First-principles data

Compound & Method & ΔE of the hop [eV] & Activation barrier Ea for the diffusion jump [eV] \\
\hline
nitrogen jump along Si(IV)-O-Si(IV) in amorphous SiO2 model A (across bridge 2, Si-O-Si bond angle of 123°) & r2SCAN (CP2K, relaxed) & -0.198 & 0.119 \\
P jump along Si(0)-Si(2+)-O in SiO2/Si(110) interface model A (entry 40, Si-Si bond length 2.33 Å, Si-O-Si bond angle 145°) with an applied strain of +1.5% and a net charge of +1 & HSE06 (CP2K, on a learned potential's structure) & 1.10 & 2.71 \\
beryllium diffusion along the Si³⁺–O–Si⁴⁺ bridge (no. 12, bond angle 140°) in SiO2/Si(001) interface model A & PET-MAD (a learned potential) & 0.254 & 2.21 \\
S hopping along Si²⁺-O-Si²⁺ at a Si(001)/SiO2 interface, model B (across 18: Si-O-Si 147°) at +6.0% strain & PET-MAD (a learned potential) & 0.109 & 1.26 \\
O hopping along Si²⁺-O-Si⁴⁺ at a Si(001)/SiO2 interface, model A (across 29: Si-O-Si 171°) at +7.5% strain & PET-MAD (a learned potential) & -0.000122 & 0.491 \\
Si hopping along Si²⁺-O-Si²⁺ at a Si(001)/SiO2 interface, model A (across 10: Si-O-Si 139°) & PET-MAD (a learned potential) & -0.0706 & 0.783 \\
P hopping along Si²⁺-O-Ge(for Si²⁺) at a Si(001)/SiO2 interface, model B (across 7: Si-O-Si 137°) & HSE06 (CP2K, on a learned potential's structure) & -0.650 & 0.659 \\
H hopping along Si³⁺-Si³⁺-S(for O) at a Si(110)/SiO2 interface, model H (entry 10: Si-Si 2.32 Å, Si-O-Si 122°) at +3.0% strain & PET-MAD (a learned potential) & 0.0199 & 1.60 \\
Sb atom jumping along Si(0)–Si(III)–O in Si(110)/SiO2 interface model A (entry 43, Si–Si = 2.37 Å, Si–O–Si = 145°) at strain ε = +5.0% & PET-MAD (a learned potential) & 1.52 & 2.19 \\
P hopping along Si³⁺-S(for O)-Si⁴⁺ at a Si(001)/SiO2 interface, model B (across 10: Si-O-Si 138°) with charge +1 & PET-MAD (a learned potential) & 0.247 & 0.247 \\
Ga diffusion via the O-Sc-O path around site 1 in SiO2/Si(110) interface model C (Sc on a Si⁴⁺ site, Si-O-Si bond angles of 123° and 144°) & HSE06 (CP2K, on relaxed structures) & 0.264 & 0.412 \\
O hop at a thick Si(001)–SiO2 interface (model F, path Si²⁺-CH2-Si⁴⁺, CH2 on the O site, across 28, θ(Si-O-Si) = 167°) & PET-MAD (a learned potential) & -0.160 & 1.98 \\
N hopping along Ge(for Si²⁺)-B(for O)-Si⁴⁺ at a Si(001)/SiO2 interface, model B (across 26: Si-O-Si 153°) at +7.7% strain & HSE & -0.748 & 2.18 \\
O migration along the Pb–Si²⁺–CH2 path at the Si(001)/SiO2 interface, with Pb replacing Si⁰ and CH2 replacing a host O atom (model A, entry 45, Si–Si bond length 2.34 Å, Si–O–Si angle 144°) & PET-MAD (a learned potential) & 0.494 & 2.42 \\
boron migration in the +1 charge state along the Si⁰–Si³⁺–O pathway in model A of the interface between (110) silicon and SiO2 (entry 1, with Si–Si distance 2.33 Å and Si–O–Si angle 125°) under an applied strain of +1.0% & HSE & -0.978 & 0.931 \\
S jump across Si–O–Si bridge 20 (135°) of the model C Si(111)–SiO2 interface, following Sn–Se–Ge in place of Si¹⁺–O–Si⁴⁺ & PET-MAD (a learned potential) & 0.0634 & 1.03 \\
Se hopping along Si⁴⁺-N(for O)-Si⁴⁺ in amorphous SiO2, model B (across 1: Si-O-Si 114°) & r2SCAN (VASP, relaxed) & -0.114 & 0.675 \\
Pd diffusion along the Si³⁺-Si³⁺-O path at the Si(001)/SiO2 interface (model B, entry 1, Si-Si bond length 2.26 Å, Si-O-Si bond angle 123°) & r2SCAN (CP2K, relaxed) & 3.42 & 3.53 \\
Pd migration along the Si⁰–Si³⁺–CH2 path (CH2 replacing O) at the Si(111)/SiO2 interface (model A, entry 45, Si–Si bond length 2.36 Å, Si–O–Si bond angle 141°) & HSE06 (CP2K, on relaxed structures) & 1.21 & 1.29 \\
O–Si⁴⁺–O migration pathway of C around site 31 at the SiO2/Si(001) interface (model A, Si–O–Si = 161° and 148°, strain ε = +4.5%) & PET-MAD (a learned potential) & -0.760 & 1.43 \\
single Li atom moving along the O–Si⁴⁺–O linkage around site no. 30 (θ(Si–O–Si) = 153°, 157°) at the model B Si(001)–SiO2 interface with +1.0% applied strain and a total charge of +1 & PET-MAD (a learned potential) & -0.246 & 0.349 \\
platinum jump along Si(IV)-O-Si(IV) in amorphous SiO2 model A (across bridge 5, Si-O-Si bond angle of 125°) & PET-MAD (a learned potential) & 0.472 & 1.52 \\
B hopping along Si⁰-Sn(for Si³⁺)-O at a Si(110)/SiO2 interface, model A (entry 1: Si-Si 2.33 Å, Si-O-Si 125°) & PET-MAD (a learned potential) & -1.59 & 0.591 \\
Te migration along the Si²⁺–O–Si³⁺ bridge at the Si(110)/SiO2 interface (model C, across site 28, Si–O–Si angle 144°) under a strain of +3.0% & HSE & 0.840 & 1.25 \\